Q: What does SCAN+rVV10 give for Mg2Zn4S3Se3 in No. 8?
A: The computed largest energy gap near the Fermi level is 2.358 eV and the computed HOMO-LUMO gap is 2.358 eV.

Q: What does r²SCAN give for Ga3Al5As8 in Cm?
A: The computed largest energy gap near the Fermi level is 1.494 eV and the computed HOMO-LUMO gap is 1.494 eV.